Calculated properties

When CaLaIn4 (Imm2) (-3% uniaxial strain along [100], other dimensions held) is calculated with r2SCAN meta-GGA, the density of states within about 0.2 eV of the Fermi energy is 0.494 states/eV per atom, the strain energy is 8.067 meV atom⁻¹ and the uniaxial stress (tension positive) is -3.190 GPa.
When BaPdZn3 (I4mm) is calculated with r2SCAN-L, the density of states within about 0.2 eV of the Fermi energy is 0.539 states/eV per atom.
We ran DFT-LDA on Ti3Fe2Ga (P4/mmm) and found that its density of states within about 0.2 eV of the Fermi energy is 0.660 states/eV per atom.
When NiRh2Al3 (P-3m1) is calculated with M11-L, the density of states within about 0.2 eV of the Fermi energy is 0.712 states/eV per atom.
When 4H hexagonal Ag (uniaxial strain ∥ [11-20]: -1.2%) is calculated with HISS, the density of states within about 0.2 eV of the Fermi energy is 0.231 states/eV per atom, the mean Fermi velocity ⟨v_F⟩ is 15.42 10⁵ m/s and the uniaxial stress (tension positive) is -0.862 GPa.
We ran BLYP on HfO (P-62m) and found that its density of states within about 0.2 eV of the Fermi energy is 0.031 states/eV per atom.
When TaNbWMo (I4/mmm) (under biaxial strain of -0.5% in the (001) plane) is calculated with r2SCAN+SOC, the density of states within about 0.2 eV of the Fermi energy is 0.628 states/eV per atom, the strain energy is 1.068 meV atom⁻¹ and the average in-plane stress (tensile positive) is -2.024 GPa.
We ran DFT-LDA on AuPd2Sn2Sb (R-3m) (remark: doubtful) and found that its density of states within about 0.2 eV of the Fermi energy is 0.441 states/eV per atom.